Simulation summary

| formula | space group | case | functional | remark | result |
|---|---|---|---|---|---|
| CoSi2 | Fm-3m | La dopant on a Co site, Δμ_i ≤ 0 and vacancy E_f ≥ 0 as the only bounds on the rich limits, no limits from other compounds | RPBE on r2SCAN geometries | not checked against measurements | solution energy of La under Co-rich conditions, relative to bulk La 4.65 eV; solution energy of La under Si-rich conditions, relative to bulk La 3.41 eV |
| Mo3Al | Pm-3n | Ca dopant on an Al site, Δμ_i ≤ 0 and vacancy E_f ≥ 0 as the only bounds on the rich limits, no limits from other compounds | PBEsol on r2SCAN geometries | not checked against measurements | solution energy of Ca under Mo-rich conditions, relative to bulk Ca 3.63 eV; solution energy of Ca under Al-rich conditions, relative to bulk Ca 4.59 eV |
| one Sn interstitial in hydrogenated amorphous silicon carbide, a-SiC:H, at 42% H | - | for q = 0, averaged over cells with only the lowest-energy site of each counted | HSE06 on r2SCAN geometries | not checked against measurements; the glass is a bond-switching model | dissolution energy with respect to a free Sn atom -1.12 eV |
| interstitially incorporated Co in amorphous ZrO2 | - | q = +3, midgap Fermi level, mean over the most stable site in each supercell | r2SCAN+rVV10 on r2SCAN geometries | not checked against measurements; a learned potential made the glass | insertion energy relative to bulk Co 0.45 eV; dissolution energy with respect to a free Co atom -4.44 eV |
| PtAl2 | Fm-3m | Ge on Pt's site, rich limits set by the pure elements or spontaneous vacancies, ignoring other compounds | RPBE on r2SCAN geometries | not checked against measurements | solution energy of Ge under Pt-rich conditions, relative to bulk Ge 2.01 eV; solution energy of Ge under Al-rich conditions, relative to bulk Ge -0.63 eV |
| RuSi | Pm-3m | Ge on Ru's site, rich limits set by the pure elements or spontaneous vacancies, ignoring other compounds | PBEsol on r2SCAN geometries | not checked against measurements; may not be converged with the cell's size | solution energy of Ge under Ru-rich conditions, relative to bulk Ge 4.15 eV; solution energy of Ge under Si-rich conditions, relative to bulk Ge 3.23 eV |
| Mo3Si | Pm-3n | In dopant on a Si site | r²SCAN | not checked against measurements | solution energy of In relative to bulk In and bulk Si 2.11 eV |
| Ta2AlC | P6_3/mmc | F interstitial, ground-state configuration, F adjacent to 3 Al and 2 Ta, for HF reacting to give dissolved F and free H2 | r2SCAN+rVV10 on rescaled r2SCAN geometries | not checked against measurements | heat of solution without zero-point correction 0.35 eV; dissolution energy with r2SCAN zero-point correction 0.28 eV |
| Mo2N | I41/amd | K on Mo's site | optB86b-vdW on r2SCAN geometries | not checked against measurements; the host's order may not be its lowest; the perfect host can distort, which makes this less sure | solution energy of K relative to bulk K and bulk Mo 2.92 eV |
| TiB2 | P6/mmm | vanadium interstitial | r²SCAN | not checked against measurements; may not be converged with the cell's size | heat of solution of V from bulk vanadium 9.94 eV |
| Ni2Al3 | P-3m1 | Os dopant on an Al site, most favorable crystallographically distinct site, rich conditions limited only by the pure elements or spontaneous vacancies, no other intermetallics or compounds included | optB86b-vdW on r2SCAN geometries | not checked against measurements | solution energy of Os under Ni-rich conditions, relative to bulk Os 1.35 eV; solution energy of Os under Al-rich conditions, relative to bulk Os 2.38 eV |
| NiSi2 | Fm-3m | Ti dopant on a Si site | PBEsol on r2SCAN geometries | not checked against measurements | solution energy of Ti relative to bulk Ti and bulk Si -0.40 eV |
| CoAl | Pm-3m | interstitial Ar, most stable site, Ar next to 2 Co and 4 Al, Ar taken from Ar gas | RPBE on rescaled r2SCAN geometries | not checked against measurements; run without spin, though r2SCAN would give the crystal moments; the small cell strains the interstitial, raising its energy | heat of solution without zero-point correction 13.21 eV; dissolution energy with r2SCAN zero-point correction 13.28 eV |
| Co | P6_3/mmc | He interstitial, FM, ground-state site, 3-fold Co coordination of He, μ(He) from He gas | RPBE | not checked against measurements | heat of solution without zero-point correction 4.73 eV; ZPE-corrected solution energy 4.82 eV |
| interstitially incorporated Ni in amorphous MgAl2O4 | - | q = +3, midgap Fermi level, mean over the most stable site in each supercell | r²SCAN | not checked against measurements; a learned potential made the glass; charge or spin leaves the guest in some cells | insertion energy relative to bulk Ni 4.67 eV; dissolution energy with respect to a free Ni atom 0.08 eV |
| NbN | P-6m2 | Os dopant on a Nb site | PBEsol on r2SCAN geometries | not checked against measurements | solution energy of Os relative to bulk Os and bulk Nb 4.52 eV |